Computed values

crystal  space group  case  theory  energy of substitution [eV]
cubic PdCd3 intermetallic  #221  Co_{Pd}, 1 out of 8  GGA-PBEsol  1.88